Q: What does vdW-DF3-opt1 give for MgZrNi2 (space group #38)?
A: The density of states within about 0.2 eV of the Fermi level is 0.707 states/eV per atom.

Q: What does PBEsol+SOC give for Ni2In-type MnCoGe?
A: The magnetic moment is 1.08 μB/atom.
Experimentally, it has a saturation moment per atom of 0.92 μB (Ni2In type, approximate).

Task: estimate the DFT-PBEsol result for Sr2BaAl (space group #99) (on the lattice of Sr2CaAl) (remark: without LO-TO splitting).
Answer: highest zone-center phonon 200 cm-1

Task: estimate the DFT (r2SCAN) result for Ca4As2ClBr (space group #10) (remark: without LO-TO splitting).
Answer: highest zone-center phonon 250 cm-1

Q: What does DFT-PBEsol give for CoPd5 (space group #189)?
A: The transverse speed of sound in a polycrystal is 2.267 km/s and the elastic Debye temperature is 314.9 K.

Task: estimate the DFT (LDA) result for Sr3Bi2Se6 (space group #166).
Answer: hole mass (harmonic mean over directions) 0.627 m_e

Task: estimate the DFT-PBEsol result for Rb2MnSnS4 (space group #121).
Answer: electron effective mass 0.56 m_e

Q: What does DFT-PBEsol give for LaYMn2Rh2P4 (space group #21)?
A: The density of states within about 0.2 eV of the Fermi level is 0.491 states/eV per atom, the shear modulus (Hill average) is 93.80 GPa, the Young's modulus (Hill average) is 231.1 GPa, the Poisson's ratio (Hill average) is 0.232, the longitudinal speed of sound in a polycrystal is 6.080 km/s and the transverse speed of sound in a polycrystal is 3.593 km/s.

Q: What does hybrid DFT (HSE06) give for FrGaS2 (space group C2/c)?
A: The volume is 33.4 Å³/atom.

Q: What does DFT (r2SCAN) give for Cd4Zn2SSe5 (space group #156) (remark: without LO-TO splitting)?
A: The highest zone-center phonon is 312 cm-1.

Q: What does DFT-PBEsol give for In2Ga3P4Sb (space group #160) (remark: without LO-TO splitting)?
A: The highest zone-center phonon is 360 cm-1.

Q: What does DFT (r2SCAN) give for LiSn (space group P2/m)?
A: The density of states within about 0.4 eV of the Fermi level is 0.269 states/eV per atom.

Task: estimate the DFT (LDA) result for ScAl3GeO8 (space group #8) (remark: doubtful: it includes the strain energy of another functional's geometry).
Answer: energy of mixing from Al4GeO8 and Sc4GeO8 in the C2/m structure 18.82 meV/atom

Task: estimate the DFT-PBEsol result for SrSbAs (space group Cmcm).
Answer: formation energy -0.76 eV/atom

Q: What does DFT (r2SCAN) give for K3Na6As2P (space group #71) (+3% biaxial strain in the (010) plane)?
A: The energy relative to the unstrained cell is 6.018 meV/atom and the mean in-plane stress, positive in tension is 1.274 GPa.

Q: What does Hartree-Fock give for ordered SrSe2.5S0.5 (space group #1) (remark: doubtful: it includes the strain energy of another functional's geometry)?
A: The energy of mixing from SrSe3 and SrS3 in the Pc structure is 10.88 meV/atom.

Task: estimate the DFT (r2SCAN) result for KMgCuSe2 (space group #13).
Answer: hole mass (harmonic mean over directions) 1.254 m_e

Task: estimate the DFT-PBEsol result for cadmium diarsenide (space group #98) (-1.6% uniaxial strain along [110]).
Answer: lowest optical phonon at the zone centre (negative if imaginary) 49.43 cm⁻¹, mean lattice thermal conductivity at 300 K 3.037 W/(m K), lattice thermal conductivity across the c axis at 300 K 2.212 W/(m K), lattice thermal conductivity along the c axis at 300 K 4.687 W/(m K) and mean lattice thermal conductivity at 300 K with a single isotope of each element 3.054 W/(m K)

Task: estimate the PET-OMAD-S (machine-learned potential) result for MgHg2Te3 (space group #156).
Answer: mean lattice thermal conductivity at 300 K 0.756 W/(m K), lattice thermal conductivity across the c axis at 300 K 0.890 W/(m K), lattice thermal conductivity along the c axis at 300 K 0.486 W/(m K) and mean lattice thermal conductivity at 300 K with a single isotope of each element 0.758 W/(m K)

Q: What does DFT-PBEsol give for Sc3NiGa3Ge2 (space group #189)?
A: The lowest optical phonon at the zone centre (negative if imaginary) is 117.6 cm⁻¹, the resistivity from phonons at 300 K (in the basal plane) is 32.77 μΩ cm, the resistivity from phonons at 300 K (along c) is 49.76 μΩ cm, the electron-phonon coupling constant λ is 0.342 and the electrons' mean free path at 300 K is 5.753 nm.

Task: estimate the DFT (r2SCAN) result for Sn3Si2 (space group Imm2) (-1% uniaxial strain along [010]) (remark: without LO-TO splitting).
Answer: highest zone-center phonon 382 cm-1

Task: estimate the DFT (r2SCAN) result for SrPtP (space group #187).
Answer: volume 22.0 Å³/atom

Q: What does DFT-PBEsol give for Ir2SnPb3 (space group #224)?
A: The volume is 23.4 Å³/atom.

Task: estimate the DFT (r2SCAN) result for AlBNP (space group P3m1) (+0.75% biaxial strain in the (0001) plane).
Answer: strain normal to the (0001) plane -0.213 %

Task: estimate the PBEsol+DMFT result for Co2Ni2AsP (space group #74).
Answer: calculated band gap 0.00 eV

Task: estimate the DFT (LDA) result for SrCu2Al3 (space group #191).
Answer: density of states within about 0.2 eV of the Fermi level 0.320 states/eV per atom

Q: What does DFT (r2SCAN) give for Ta2Mo3IrAl2 (space group #99)?
A: The density of states within about 0.2 eV of the Fermi level is 0.665 states/eV per atom.

Task: estimate the hybrid DFT (HSE06) result for AuAgIn (space group P4/nmm) (remark: doubtful: it includes the strain energy of another functional's geometry).
Answer: formation energy -0.12 eV/atom

Q: What does optB88-vdW give for CsSrInI6 (space group P312) (remark: doubtful: it relaxed to a cell whose proportions differ from the given one's by over 8%)?
A: The elastic constant C33 is 9.00 GPa, the elastic constant C44 is 5.07 GPa, the Poisson's ratio (Hill average) is 0.383, the longitudinal speed of sound in a polycrystal is 1.879 km/s, the transverse speed of sound in a polycrystal is 0.817 km/s and the elastic Debye temperature is 74.22 K.

Task: estimate the rVV10 result for ZrN2O6F2 (space group P-3m1) (remark: doubtful).
Answer: hole mass (harmonic mean over directions) 2.779 m_e

Q: What does MACE-MPA-0 (machine-learned potential) give for Hf3Ru6InGa2 (space group Immm)?
A: The volume is 15.9 Å³/atom.

Task: estimate the SevenNet-l3i5 (machine-learned potential) result for HfSiO4 (space group I41/amd) (+0.5% uniaxial strain along [001]).
Answer: energy relative to the unstrained cell 0.301 meV/atom and uniaxial stress, positive in tension 1.776 GPa